{"compound": "RbCsI2S6", "space_group": "Pm", "method": "TASK", "mean electron mass [electron masses]": 0.59}
{"compound": "Al3P2As", "space_group": "Imm2", "method": "MGGAC", "remark": "doubtful", "mean electron mass [electron masses]": 0.33}
{"compound": "As5In6Sb", "space_group": "P-4m2", "method": "TASK", "mean electron mass [electron masses]": 0.03}
{"compound": "CaZnSi2N4", "space_group": "I-4", "method": "DFT (r2SCAN)", "mean electron mass [electron masses]": 0.35}
{"compound": "InGa3S2Se4", "space_group": "P1", "method": "DFT-PBEsol", "mean electron mass [electron masses]": 0.14}
{"compound": "GeSSb4Te6", "space_group": "P-3m1", "method": "r²SCAN+rVV10", "remark": "doubtful: the gap is so narrow that the bands may be inverted", "mean electron mass [electron masses]": 0.12}
{"compound": "Ca2GeO4", "space_group": "Pbam", "method": "DFT (r2SCAN)", "mean electron mass [electron masses]": 0.41}
{"compound": "Al2As2InSb", "space_group": "Cm", "method": "DFT (r2SCAN)", "mean electron mass [electron masses]": 0.11}
{"compound": "CaINSr", "space_group": "R-3m", "method": "SCAN+rVV10", "mean electron mass [electron masses]": 0.52}
{"compound": "CdHgTe3Zn", "space_group": "Imm2", "method": "DFT (LDA)", "mean electron mass [electron masses]": 0.03}
{"compound": "Au2GeSe3", "space_group": "Cc", "method": "MS2", "remark": "doubtful", "mean electron mass [electron masses]": 0.58}
{"compound": "CdClIO2Pb2", "space_group": "Cm", "method": "r²SCAN+rVV10", "mean electron mass [electron masses]": 0.51}